Ba₂SrAl₂As₄(010) in #12, film thickness 8.3 Å by PBEsol → conduction band minimum below the vacuum level 3.22 eV
SrRhO6I in P312, (11-20) surface, 5.2 Å film by r2SCAN+rVV10 → conduction band minimum below the vacuum level 4.71 eV
dipotassium ditelluride(112̄0) in #194, film thickness 13.9 Å by PBEsol → conduction band minimum below the vacuum level 3.04 eV
SrCa₂O₃(101̄0) in #164, film thickness 9.0 Å by PBEsol → conduction band minimum below the vacuum level 2.43 eV